DFT results

- gaseous hydrogen cyanide (HCN), N atom (bonded to C), isolated-molecule calculation: HSE06 ΔSCF on r2SCAN+rVV10 geometries core-level N 1s binding energy (from the vacuum level, calibrated to one measured line) 406.76 eV, core-level N 1s binding-energy shift (relative to N bonded to 3 H in gaseous NH3) 1.24 eV
- Ce-substituted Pca2₁ Hf0.25Zr0.75O2, 3.12% of cation sites, σ = 0, single SQS configuration, Zr24Hf7CeO64: DFT-HSE06 (remark: not checked against measurements) mean optical permittivity 4.66
- methylated a-SiO2 (SiOCH model) with 2.8 Si-CH3 and 1.4 OH per nm², reaction O-H* + MoO2Br2 → O-MoO2Br* + HBr, 1.45 nm² slab cell, gas phase at 10 Pa: transition-state theory on r2SCAN+rVV10 (remark: not checked against measurements; one patch of a glass that a learned potential made; the slab may have a lower form) Arrhenius activation energy of desorption of the gaseous product (250 °C) 0.24 eV, log10 of the prefactor of desorption of the gaseous product in s⁻¹ (250 °C) 14.6, log10 of the rate constant of desorption of the gaseous product in s⁻¹ (250 °C) 12.3
- gaseous PhCOOH⁺, doublet, cation of: benzoic acid: ωB97X-D3(BJ) Hirshfeld charge on the OH group 0.08 e, least positive Hirshfeld charge on one C atom that bears no H 0.03 e, most positive Hirshfeld charge on one C atom that bears no H 0.22 e, Hirshfeld charge on the O atom that bears no H -0.23 e, least positive Hirshfeld charge on one CH group 0.13 e, most positive Hirshfeld charge on one CH group 0.24 e
- (Ga, P) co-doped anatase TiO2 (1 Ga_Ti + 1 P_Ti in 16 f.u.), stress-free P1 structure, lowest-energy arrangement identified, parent anatase axes, a ≤ b: DFT-PBEsol (remark: not checked against measurements) lattice constant a 3.724 Å, lattice constant b 3.800 Å, lattice constant c 9.656 Å, volume per formula unit 34.15 Å³, largest deviation of a cell angle from 90° 0.2 degrees
- scandium-doped wurtzite GaN (4.17% of cation sites), σ = 0, single SQS configuration, Ga46Sc2N48: r2SCAN+rVV10 mean Born effective charge of Ga (perpendicular to c) 2.64 e, mean Born effective charge of Ga (along c) 2.77 e, mean Born effective charge of Sc (perpendicular to c) 2.98 e, mean Born effective charge of Sc (along c) 3.23 e, mean Born effective charge of N (perpendicular to c) -2.66 e, mean Born effective charge of N (along c) -2.79 e
- O-vacancy defect in a-InGaZnO4 cooled at 270 K ps⁻¹, number of atoms: 168, sample index: 6: HISS + transition-state theory with r2SCAN prefactors (remark: a learned potential made the glass; not checked against measurements; the highest saddle's energy is only estimated) activation energy of the defect's diffusivity (charge +2, 100 to 400 °C) 1.31 eV, log10 of the diffusivity's Arrhenius prefactor in cm²/s (charge +2, 100 to 400 °C) -1.6
- (2×1)-reconstructed Si(100) surface with each dimer bearing one H and one OH, the latter always on the same side of the row, and then 1.7 × 10¹⁴ cm⁻² of Cl put in place of OH, recoil ejection of Cl from the surface, Cl coordinated to 1 Si of the surface, topmost atom 0.10 Å higher, Cl kicked straight out along the normal, lateral cell area 1.18 nm², 0 K: r2SCAN+rVV10 on r2SCAN geometries (remark: the same calculation in r2SCAN missed its lab check on differences between elements' cohesive energies) frozen-atom removal energy (to take neutral Cl far away with every atom frozen) 4.29 eV
- gaseous NHEt, name: ethylaminyl radical: ωB97X-D3(BJ) zero-point energy 2.130 eV
- Heusler Pd2ZrAl (Fm-3m): r2SCAN+SOC (remark: not checked against measurements; the lattice has imaginary phonons at 295 K in one or more functionals) ballistic conductance per area (across the (001) plane) 0.597 ×10¹⁵ S/m², ballistic conductance per area (across the (110) plane) 0.662 ×10¹⁵ S/m², ballistic conductance per area (across the (111) plane) 0.711 ×10¹⁵ S/m², ballistic conductance per area (mean over all planes) 0.665 ×10¹⁵ S/m²
- titanium nitride (Fm-3m), under (110)[1-10] shear, all other stress components relaxed: DFT-r2SCAN (remark: past the first instability in r2SCAN) lowest phonon frequency (over a small supercell's wavevectors without the translations, negative if imaginary, at 14% shear strain) -2.08 THz, lowest phonon frequency (over a small supercell's wavevectors without the translations, negative if imaginary, at 17.5% shear strain) -6.67 THz
- fragmentation of gaseous Ge(GeH3)Cl3 into GeCl3 and GeH3⁻ upon electron capture: PBE0-D3(BJ)//ωB97X-D3(BJ) (remark: not checked against measurements) thermochemical threshold energy at 0 K 1.25 eV